According to r²SCAN, lithium metathioborate (I-42d, no. 122) has a shear modulus of 41 GPa and a Young's modulus E of 105 GPa.
According to r²SCAN, Ti3AuN (Pm-3m, no. 221) has a formation energy from the elements of -1.14 eV/atom.
According to Boltzmann equation in the hybrid HSE06, SrCu2O3 (Cmmm, no. 65) (temperature: 300) (remark: without scattering by spins) has an average κL at 300 K (HSE06, BTE) of 7.82 W/mK, a lowest directional lattice thermal conductivity at 300 K from the Boltzmann transport equation with HSE06 of 4.27 W/mK and a κL,max/κL,min at 300 K (HSE06, BTE) of 2.56.
According to r²SCAN, CsKTiO3 (C2/c, no. 15) has an ε∞ of 3.30, a lowest zone-center optical phonon frequency of -28 cm^-1 and a maximum zone-center phonon frequency with LO-TO splitting of 824 cm^-1.